DFT results

When a Hf dopant on a Nb site (Hf_{Nb}) in AuRhNb6 (Pm-3, No. 200) (1 in 24) is calculated with PET-OMat-S (machine-learned potential), the ΔE_sub is -0.18 eV.
We ran DFT-HSE06 on a La dopant on an Y site (La_{Y}) in Al2Ni6Y3 (Im-3m, No. 229) (1 in 12) and found that its ΔE_sub is 0.58 eV.
We ran DFT-PBEsol on a Sc dopant on a Ba site (Sc_{Ba}) in ordered Ba0.5Ca0.5O (Pnma, No. 62) (1 in 8) and found that its ΔE_sub is 0.90 eV.
When a W dopant on an In site (W_{In}) in antiperovskite InSc3N (Pm-3m, No. 221) (1 in 8) is calculated with DFT-HSE06 (remark: doubtful: it includes the strain energy of another functional's geometry), the ΔE_sub is 2.49 eV.